Computed values

Task: estimate the ωB97M-V/C-PCM//B3LYP-D4 result for the SiH(SiH₃)₂-H + HO₂⁻ reaction (aqueous Si-H oxidation, cluster model of Si) (stepwise oxidation mechanism, 3 additional explicit waters, etchant concentration 1 mol/L) (remark: this method missed its lab check).
Answer: Gibbs energy of the reactant complex relative to the separated reactants (25 °C) 24.3 kJ/mol, Gibbs energy of the first transition state relative to the separated reactants (Si-O forms, 25 °C) 23.9 kJ/mol, Gibbs energy of the intermediate relative to the separated reactants (adduct, 25 °C) 13.3 kJ/mol and Gibbs energy of the product complex relative to the separated reactants (25 °C) -414.5 kJ/mol

Task: estimate the rev-vdW-DF2 result for multilayer WSe₂ with 8 layers in the AbA-BcB-CaC-AbA-BcB-CaC-AbA-BcB configuration (stacking order: bottom → top, anions: uppercase) (remark: not checked against measurements).
Answer: valence band maximum relative to the vacuum above -5.168 eV and conduction band minimum relative to the vacuum above -4.311 eV

Task: estimate the HSE06 result for a magnesium–oxygen divacancy in Mg1 O1 (charge -1, spin 1/2, about C4v symmetry, nucleus: Mg with 5 O at 2.04 to 2.09 Å, with the most spin) (remark: the isotropic part lacks core polarization).
Answer: isotropic ²⁵Mg hyperfine coupling a -22.1 MHz and axial ²⁵Mg hyperfine coupling b (A∥ = a + 2b) -2.10 MHz

Q: What does transition-state theory with Eckart tunneling on PW6B95-D3(BJ)//ωB97X-D3(BJ) give for the gas-phase formation of Ta(SiHCl₂)Cl₄ and HCl from TaCl₅ and SiH₂Cl₂ by silylation (remark: not checked against measurements)?
A: The log10 of the rate constant in cm³ molecule⁻¹ s⁻¹ (100 °C, high-pressure limit) is -34.6, the log10 of the rate constant in cm³ molecule⁻¹ s⁻¹ (200 °C, high-pressure limit) is -30.4, the log10 of the rate constant in cm³ molecule⁻¹ s⁻¹ (300 °C, high-pressure limit) is -27.5 and the log10 of the rate constant in cm³ molecule⁻¹ s⁻¹ (400 °C, high-pressure limit) is -25.5.

Task: estimate the rev-vdW-DF2 result for ethanol on the clean Pt(111) surface (molecularly adsorbed at 0.94 per nm²).
Answer: shortest bond from adsorbate O to surface Pt 2.33 Å

Task: estimate the r2SCAN + T-matrix and Boltzmann transport result for an Ir substitutional in Si (defect charge +1, carrier-phonon scattering not included) (remark: this method missed its lab check on dopants that give free carriers).
Answer: lattice thermal conductivity at 300 K (1e17 defects/cm³) 163 W/(m K), lattice thermal conductivity at 300 K (1e18 defects/cm³) 153 W/(m K), lattice thermal conductivity at 300 K (1e19 defects/cm³) 120 W/(m K) and lattice thermal conductivity at 300 K (1e20 defects/cm³) 57.9 W/(m K)

Q: What does PBEsol on HSE06 geometries give for a carbon divacancy in 4H-SiC (4H polytype, charge +1, spin 1/2, on the hexagonal site of C and the quasi-cubic site of C, about Cs symmetry, nucleus: Si with 4 C at 1.88 to 1.92 Å, 3.09 Å from the atom with the most spin, mean of 2 alike) (remark: the isotropic part lacks core polarization)?
A: The isotropic ²⁹Si hyperfine coupling a is -8.71 MHz and the axial ²⁹Si hyperfine coupling b (A∥ = a + 2b) is -0.98 MHz.

Q: What does HISS give for an O-Hf3 dangling bond near the amorphous-HfO₂/monolayer-WS₂ heterointerface (1.5 Å into the amorphous HfO2 from interface 2, Fermi level at the VBM of monolayer WS2, against H2 molecules) (remark: one site in one model; the defect moves or rebonds away from this site; not checked against measurements)?
A: The formation energy from the H-passivated site (charge +1) is 2.38 eV.